Simulation summary

formula & case & theory & remark & N↑ − N↓ in the atom's Voronoi cell [electrons] \\
\hline
monoclinic hafnium dioxide & C-on-O substitution next to a Sn-on-Hf substitution, charge +1, spin 1/2, on the O site with 3 Hf at a mean 2.08 Å, about C1 symmetry, nucleus: Hf with 6 O at 2.04 to 2.17 Å and 1 C at 2.33 Å, 2.33 Å from the atom with the most spin & DD-PBE0 on HSE06 geometries & this charge is never the stable one & 0.083 \\